Within DFT-r2SCAN, MnNiPtGa [F$\bar{4}$3m] is found to have a volume per atom of 13.6 Å³ per atom.